{"formula": "FeCl2·2H2O", "sg": "Cm", "xc": "r2SCAN+U+rVV10", "density [g/cm³]": 2.26, "expt.": "FeCl2(H2O)2 (monoclinic, C2/m): density 2.36 g/cm³"}